r2SCAN run on ThAuIn in F-43m, (100) surface finished: work function = 3.7 eV
r2SCAN+rVV10 run on triclinic As6S5 in P1 finished: formation energy = -0.1 eV per atom
r2SCAN run on monoclinic Cs12Ag6Bi5ICl36 in C2/m, (10-1) surface plane finished: surface energy = 0.1 J/m²
r2SCAN+rVV10 run on triclinic (H3O)6Sn2SbCl18·24H2O in P-1 finished: volume = 11 Å³ per atom
the study of a defect (r2SCAN, against HSE06's band edges, with one trapped carrier's self-interaction removed) run on triclinic ScIn5GaAl5TeS17 in P1, Be atom occupying an Al lattice site finished: defect's formation energy in mid-gap, under the growth that favours it = 0.54 eV
r2SCAN run on orthorhombic CaTi3O7 in Pnma finished: density = 3.37 g/cm³, energy above competing phases = 92 meV/atom, cohesive energy = 6.57 eV/atom
r2SCAN run on orthorhombic Hf3S in Cmcm finished: volume = 19 Å³ per atom
HSE06 run on tetragonal TaO2F in P4/mbm finished: calculated least direct gap = 4.84 eV [expt.: TaO2F (Pm-3m): optical gap 4.1 eV (powder, diffuse reflectance)]
r2SCAN run on trigonal Ni5Al4Sn2 in P-3m1 finished: net magnetic moment = 0.0 μB per atom
r2SCAN run on monoclinic Cu2HgSnSeS3 in Cm finished: volume = 22 Å³ per atom
r2SCAN+rVV10 run on triclinic Ra(NO3)2 in P-1 finished: net magnetic moment = 0.0 μB per atom
HSE06 run on monoclinic Ho2OCl3 in C2/m (remark: 4f levels left out) finished: calculated band gap = 1.8 eV
HSE06+TS (on r2SCAN+D4's structures, with its gain from restacking) run on monoclinic ZrBi3 in P2_1/m, scheme: MBD-FI, parts: layers finished: exfoliation energy in HSE06+TS = 36.8 meV/Å²
HSE06, as a correction to r2SCAN run on orthorhombic AlGe2AsO8 in Cmmm, (010) surface plane (remark: about 0.5 eV more on a face of like energy) finished: ionisation energy by HSE06 = 9.16 eV, electron affinity by HSE06 = 5.55 eV
r2SCAN run on trigonal Zr5N6 in P-3m1 finished: density = 6.64 g/cm³, energy above competing phases = 77 meV/atom, cohesive energy = 6.99 eV/atom, states at Fermi level = 0.15 per eV per atom
HSE06 run on Zn6GaHfTiO4N5 in Cc finished: calculated least direct gap = 3.04 eV, density = 6.13 g/cm³, energy above competing phases = 81 meV/atom
HSE06 run on triclinic ordered Hf0.75Zr0.25O2 in P1 finished: calculated least direct gap = 6.05 eV, calculated band gap with spin-orbit coupling = 5.76 eV
r2SCAN run on hexagonal Y3Hf2N5 in P6_3/mmc finished: formation energy = -1.9 eV per atom
r2SCAN run on orthorhombic BaAg5Al7 in Imm2, (110) surface plane finished: surface energy = 0.9 J/m²
r2SCAN run on tetragonal Sr2GaNbO6 in I4/m finished: net magnetic moment = 0.0 μB per atom
r2SCAN run on tetragonal La2Mo3O12 in P-42_1m, (201) surface plane finished: ionization potential = 7.4 eV
r2SCAN+rVV10 run on Sr3SnS in Pnma finished: density = 3.92 g/cm³, energy above competing phases = 54 meV/atom, cohesive energy = 3.88 eV/atom
r2SCAN run on triclinic Sr3LaTa3O11(O2) in P1 finished: formation energy = -3.1 eV per atom
r2SCAN run on cubic Ti7NbN8 in Fm-3m, (100) surface plane (remark: on the TiN side of (100), O next to Ti, H to N and Ti) finished: barrier to splitting adsorbed H2O in r2SCAN = 0.27 eV, transition-state energy for splitting H2O in r2SCAN = -0.35 eV
r2SCAN run on tetragonal LuThMn18Co20 in I4/m finished: formation energy = -0.1 eV per atom
HSE06 run on rhombohedral Ca4Ga2As2S3 in R-3m finished: calculated least direct gap = 1.63 eV, calculated band gap with spin-orbit coupling = 1.42 eV
r2SCAN+rVV10 run on trigonal Ge5O(AsO4)6 in P-31c finished: density-of-states mass of the electrons = 0.44 mₑ, density-of-states mass of the holes = 8.95 mₑ, electrons' least distance to the next band, among the states near their edge = 0.40 eV, electron mass in the lightest direction = 0.44 mₑ, electron mass in the heaviest direction = 0.46 mₑ, distance from the electrons' edge to the other spin's = 0.00 eV
r2SCAN run on Li2IrAl2 in R-3m finished: volume = 14 Å³ per atom
r2SCAN+rVV10 run on triclinic GdAgHg6Cd4Te4Se8 in P1 (remark: the magnetic order is undecided) finished: largest atomic moment = 7.00 μB, magnetisation = 0.11 T, lead of parallel spins over the best other order = -1 meV per magnetic atom
r2SCAN+rVV10 run on tetragonal Na4W11Si18 in P4/nmm finished: volume = 16 Å³ per atom
r2SCAN+rVV10 run on triclinic Mg8Hg3ReTe12 in P1 finished: largest atomic moment = 3.05 μB, magnetisation = 0.00 T, lead of parallel spins over the best other order = -5 meV per magnetic atom
DD-RSH-CAM with spin-orbit coupling run on trigonal ordered InSe0.5S0.5 in P3m1 finished: calculated band gap = 1.4 eV